Within r²SCAN, the (10-13) surface of La2NS in P63/mmc is found to have a surface energy γ of 0.86 J/m^2.

Within r²SCAN, for its lowest face, Y5TaN6 in C2/c is found to have a γ_s of 1.18 J/m^2 and a work function Φ of 1.59 eV.

The (11-23) surface of CoRuP2 in P63/mmc (no spin) was studied in r²SCAN, where its surface energy γ equals 1.12 J/m^2.

Within HSE06+D3, PbThO4 in P21, #4 is found to have an atomic volume of 13.9 Å³/atom.

Sr2WO4(O2) in P21/c, #14 was studied in HSE06, where its atomic volume equals 16.4 Å³/atom.

Within r²SCAN, Hf3Os2Bi in P4/mmm, #123 is found to have an atomic volume of 19.8 Å³/atom.

Within r²SCAN, Cs2NiPd29S4 in P1, #1 is found to have a theoretical band-gap energy of 0.00 eV.

The (211) surface of HgSc2SnS6 in I41/amd was studied in r²SCAN+rVV10 (remark: perhaps lowered by a distortion), where its surface energy γ equals 0.63 J/m^2.

Within PBEsol, BaNiC2 in P4/nmm, #129 is found to have a total magnetic moment per atom of 0.00 μB/atom.

Within r²SCAN, K4MgAu7 in P-3m1, #164 is found to have an elastic shear modulus of 14 GPa and a modulus of elasticity of 37 GPa.

Within HSE06, BiMgSbO6 in P-421m, #113 is found to have a theoretical minimum direct energy gap of 1.64 eV.

Rb2CuCl3 in Pnma was studied in r²SCAN, where its E_ST(h⁺) equals 0.61 eV and its ε_STH − ε_VBM equals 1.42 eV.

Within r²SCAN, the (21-30) surface plane of C14 Laves phase Mg2Cu3Si is found to have a vacuum work function of 4.05 eV.

Within r²SCAN, Y9Hf10N20 in P-1, #2 is found to have an atomic volume of 13.1 Å³/atom.

Within r²SCAN, Gd2Zr2O7 pyrochlore (remark: with most of the surface rearranged) is found to have a Wulff-averaged surface energy of 1.23 J/m^2, a Wulff area fraction of the main facet family of 100 %, a Wulff shape flatness of 1, an elongation of the Wulff shape of 1, a sphericity of the Wulff shape of 0.93 and an E_form (5 nm NP) of -3.613 eV/atom.

ZnPtTeO6 in P312 was studied in r²SCAN, where its total magnetic moment per atom equals 0.00 μB/atom.